Crystal & Symmetry & Method & Hole Fröhlich coupling constant & Dimensionless Fröhlich coupling strength for conduction electrons \\
\hline
cooperite (platinous sulfide) & - & DFT (r2SCAN) & 0.16 & 0.18 \\
LiNbO2 & R3m & DFT (r2SCAN) & 0.80 & 1.7 \\
Cd$_{2}$TeSe & #115 & DFT (r2SCAN) & 0.75 & 0.33 \\
chalcopyrite CuAlSe2 & I-42d & DFT (r2SCAN) & 0.49 & 0.22 \\
Ge(TeO$_{3}$)$_{2}$ & #14 & DFT (r2SCAN) & 4.0 & 3.4 \\
scheelite-type strontium molybdate(VI) & #88 & DFT (r2SCAN) & 5.7 & 5.2 \\
SrAl4O7 & C2/c & DFT (r2SCAN) & 7.4 & 2.4 \\
MgZn$_{2}$N$_{2}$ & #164 & DFT (r2SCAN) & 1.5 & 0.51 \\
cristobalite-like germanium(IV) selenide & #122 & DFT (r2SCAN) & 0.80 & 0.94 \\
indium(II) sulfide (InS) & #58 & DFT (r2SCAN) & 0.89 & 0.75 \\
3C-carborundum & - & DFT (r2SCAN) & 0.52 & 0.30 \\
BaSrMgTeO$_{6}$ & #216 & DFT (r2SCAN) & 4.8 & 2.2 \\
CdZnTe$_{2}$ & #115 & DFT (r2SCAN) & 0.55 & 0.28 \\
YAgTe2 & P-421m & DFT (r2SCAN) & 0.75 & 0.73 \\
BiInSe$_{3}$ & #160 & DFT (r2SCAN) & 1.3 & 0.63 \\
enargite-type copper selenophosphate & - & DFT (r2SCAN) & 0.12 & 0.051 \\
SrSi$_{6}$N$_{8}$ & #44 & DFT (r2SCAN) & 3.7 & 3.8 \\
roquesite (copper indium disulfide) & - & DFT (r2SCAN) & 0.50 & 0.15 \\
Cd4Al6O12Te & I-43m & DFT (r2SCAN) & 11 & 1.7 \\
yttrium oxide fluoride (YOF) & #14 & DFT (r2SCAN) & 5.5 & 2.4 \\
1T-zirconium(IV) selenide & - & DFT (r2SCAN) & 1.5 & 1.1 \\
orthorhombic BaZn$_{2}$As$_{2}$ & - & DFT (r2SCAN) & 0.54 & 0.60 \\
CuBeGaSe3 & Cm & DFT (r2SCAN) & 0.65 & 0.23 \\